First-principles data

Calculations on Ni substituting for Cu in BaCu2O2 (I41/amd) (1 in 12) with r²SCAN yield a substitutional energy of 0.42 eV.
With BEEF-vdW, we obtain for the (110) facet of Cu-Zn-Bi compound CuZnBi (F-43m) (8.7 Å thick film) (remark: doubtful: it includes the strain energy of another functional's geometry) a surface energy of 0.36 J/m².